ordered In₀.₅Ga₀.₅Br₂ (P2/c) by r²SCAN -> E_form -0.94 eV atom⁻¹
TaSi (Cmcm) by r²SCAN -> density ρ 11.49 g cm⁻³, energy relative to competing phases 140 meV atom⁻¹, cohesive energy E_c 6.71 eV atom⁻¹, D(E_F) 0.47 per eV per atom